First-principles data

At the r2SCAN+rVV10 level, the etch step (*Si)(*SiH)2SiH + H2O2(g) → (*SiH)2SiH(OH) + *Si(OH) (H2O2 breaking the Si-Si back bond) on H-terminated Si(110) (one H per surface Si atom) (1.25 nm² cell) (remark: its k-points omit Γ, so the gap may be too wide) shows a highest occupied level of the slab relative to the vacuum level before reaction of -5.31 eV, a LUMO level of the slab before the etch step (E_vac = 0) of -3.23 eV, a highest occupied eigenvalue of the reacted slab, referenced to the vacuum level, with no gas-phase products present of -5.06 eV and a lowest unoccupied orbital energy ε_LUMO of the slab relative to E_vac (post-step, any volatile product removed) of -2.96 eV.
According to HSE06, a carbon-on-oxygen substitution neighboring potassium in an interstitial position (C(O)–Kᵢ) in alpha-quartz SiO₂ (charge +1, spin 1, about C1 symmetry, nucleus: Si with 3 O at 1.61 to 1.63 Å and 1 C at 1.82 Å, 1.82 Å from the atom with the most spin) has a N↑ − N↓ in the atom's Voronoi cell of 0.037 electrons, a net s-electron spin within the atom's projector augmented-wave sphere of -0.007 electrons, a l = 1 component of the spin population in the atom's PAW sphere of -0.006 electrons and a d-orbital spin population in the atom's PAW sphere of 0.016 electrons.
According to harmonic transition-state theory on rev-vdW-DF2, the reaction MoOCl4* + SiI3* → MoOCl3* + SiClI3* on Si-terminated hexagonal MoSi2(10-11) (remark: this method missed its lab check on barriers; the surface itself rearranges; an adsorbate has partly split; the path may rise further; only an estimate, as no saddle converged; further bonds break past the saddle) has a log10 k_fwd (s⁻¹ per site, unit coverages) at 200 °C of -7.7, a log10 k_fwd (s⁻¹ per site, unit coverages) at 300 °C of -4.2 and a log10 k_fwd (s⁻¹ per site, unit coverages) at 400 °C of -1.6.
At the PBEsol on r2SCAN geometries level, Sn migration by the vacancy mechanism in HfN (Fm-3m) (on N's site, paired with a vacancy of N) (remark: not checked against measurements; activation energies built on it missed their lab check) shows a migration barrier in all three dimensions of 3.23 eV and a highest transition-state energy among the impurity hops, referenced to the ground-state impurity–vacancy complex of 2.79 eV.